Computed values

| Crystal | Space group | Case | Method | Remark | E_b of interstitial Br to the vacancy (no ZPE, E_b > 0 for attraction) [eV] | Br–vacancy binding energy (relative to interstitial Br, positive for attraction, with r2SCAN ZPE correction) [eV] |
|---|---|---|---|---|---|---|
| tetragonal Ti2N | P42/mnm | one Br atom captured by the Ti monovacancy, Br next to 4 N and 5 Ti | r2SCAN+rVV10 on rescaled r2SCAN geometries | not checked against measurements | 3.57 | 3.58 |
| tetragonal TiAl3 | I4/mmm | one Br atom captured by the Ti monovacancy, Br next to 3 Ti and 9 Al, one Al atom moved from its own site to a site of Ti | RPBE on rescaled r2SCAN geometries | not checked against measurements | 3.32 | 3.32 |